Computed values

When Cd6SSe2Te3 [C2] is calculated with DFT-PBE (remark: doubtful: the result may have an error that comes from the set-up or the analysis), the mean distance from the Cd site to its first shell of neighbours is 2.915 Å.